Within r²SCAN, monoclinic VTe2 [C2/m] is found to have a Curie point temperature of 315 K. Within G0W0 from r2SCAN, plus r2SCAN's shift by spin-orbit coupling, LaCuOSe [P4/nmm] (r2SCAN-optimized structure) is found to have a calculated direct band gap of 2.77 eV. Experiment gives LaCuOSe (P4/nmm) a band gap of 2.82 eV (tetragonal, direct). Within r²SCAN, CaIr4Ge2 [P42/mnm] is found to have a size of the Ir NMR quadrupolar coupling CQ of 273 MHz and a highest zero-field quadrupole resonance frequency of the Ir nuclei of 137 MHz. Within r²SCAN, Cu2HgSnS4 [I-42m] is found to have a Hg-site Vzz of 2.44 ×10²¹ V/m² and a (Vxx − Vyy)/Vzz at the Hg site of 0.00. Within r2SCAN+rVV10 with HSE06 band edges, interstitial Sn in chalcopyrite CdSnP2 [I-42d] (remark: further charges may be stable) is found to have a number of unpaired electrons (q = +4) of 0.00. Within r²SCAN, BaZn2(BO3)2 [P212121] (at 300 K) is found to have a κL of 1.1 W/(m·K), a lattice thermal conductivity κ_pure of isotopically pure material of 1.1 W/(m·K), a lattice thermal conductivity at a grain size of 100 nm of 0.94 W/(m·K), a phonon thermal diffusivity Dph of 0.48 mm²/s and a heat-capacity-weighted anharmonic phonon linewidth as a percentage of frequency of 3.2. ZrCrP [P4/nmm] was studied in r2SCAN + spin-orbit coupling, where its magnetocrystalline anisotropy K equals 0.31 MJ/m³ and its E_MAE equals 0.091 meV per magnetic atom. SrAuZn2Al [Imm2] was studied in r²SCAN, where its Au-site Vzz equals 8.67 ×10²¹ V/m² and its (Vxx − Vyy)/Vzz at the Au site equals 0.23. Within r2SCAN+rVV10, K2HgPt(CN)6·2H2O [P21/c] is found to have a size of the Hg NMR quadrupolar coupling CQ of 897 MHz and a highest zero-field quadrupole resonance frequency of the Hg nuclei of 451 MHz. Within r²SCAN, V2Ru5AlB2 [P4/mbm] is found to have a mean spins by Hirshfeld partitioning (V) of 0.59 μB. Within r²SCAN, Y2CoIrSi4 [Amm2] is found to have an Ir-site Vzz of -8.29 ×10²¹ V/m² and a (Vxx − Vyy)/Vzz at the Ir site of 0.13. Within r2SCAN shifted to the HSE06 gap, Ca2AgNpO6 [C2/m] is found to have an α at 589 nm (direct transitions only) of 54 per μm. Y2Co3IrP4 [P-4m2] was studied in r²SCAN, where its Ir-site Vzz equals -11.5 ×10²¹ V/m², its (Vxx − Vyy)/Vzz at the Ir site equals 0.07, its size of the Ir NMR quadrupolar coupling CQ equals 227 MHz and its highest zero-field quadrupole resonance frequency of the Ir nuclei equals 114 MHz. CsHg2InBr8 [P-1] was studied in r2SCAN+rVV10, where its size of the Hg NMR quadrupolar coupling CQ equals 291 MHz and its highest zero-field quadrupole resonance frequency of the Hg nuclei equals 156 MHz. Within r²SCAN, NiPd3Cu2 [Cmmm] is found to have a Ni-site Vzz of 2.02 ×10²¹ V/m², a (Vxx − Vyy)/Vzz at the Ni site of 0.04, a size of the Ni NMR quadrupolar coupling CQ of 7.90 MHz and a highest zero-field quadrupole resonance frequency of the Ni nuclei of 3.95 MHz. CoSeO4·H2O [C2/c] (300 K) was studied in r2SCAN+U, where its percent 4-phonon contribution to τ⁻¹ of heat-carrying phonons equals 12 and its coherence contribution to lattice thermal conductivity in percent equals 9. Within r2SCAN + spin-orbit coupling, NbNi2Pt8 [C2/m] is found to have a μ_orb of Nb (spins ∥ [403]) of 0.001 μB, a μ_orb of Ni (spins ∥ [403]) of 0.037 μB, an orbital moment μL of Nb for b-axis magnetisation of -0.018 μB and an orbital moment μL of Ni for b-axis magnetisation of 0.034 μB. SiSb [C2/m] was studied in r2SCAN+rVV10 and r2SCAN, where its polaronic electron mass equals 0.28 m0. Within r2SCAN with HSE06 band edges, cobalt on the magnesium site (CoMg) in lithium niobate-type MgTiO3 (at the defect's most favorable μ limit) (remark: further charges may be stable) is found to have a defect formation energy E^f for a mid-gap Fermi level of 0.17 eV. Within r²SCAN, LaCu7O12 [Im-3] (600 K) is found to have a κL of 8.3 W/(m·K), a lattice thermal conductivity at a grain size of 100 nm of 5.4 W/(m·K) and a phonon thermal diffusivity Dph of 2.1 mm²/s. CsPaIrO6 [Imma] was studied in r²SCAN, where its size of the Ir NMR quadrupolar coupling CQ equals 235 MHz and its highest zero-field quadrupole resonance frequency of the Ir nuclei equals 118 MHz. Ta2Co2RuIrZn2 [P-4m2] was studied in r2SCAN + spin-orbit coupling, where its E_MAE equals -0.69 meV per magnetic atom. Within r2SCAN + spin-orbit coupling, BaNiTiS3 [Cmcm] is found to have a local orbital moment on Ni for spin quantisation along the c axis of 0.021 μB and an orbital moment μL of Ni for b-axis magnetisation of 0.016 μB. MgRh2RuO6 [R3] was studied in r²SCAN, where its 1D u_rms(Mg) at 0 K equals 0.049 angstrom, its 1D u_rms(Rh) at 0 K equals 0.030 angstrom, its 1D u_rms(Ru) at 0 K equals 0.030 angstrom and its 1D u_rms(O) at 0 K equals 0.051 angstrom.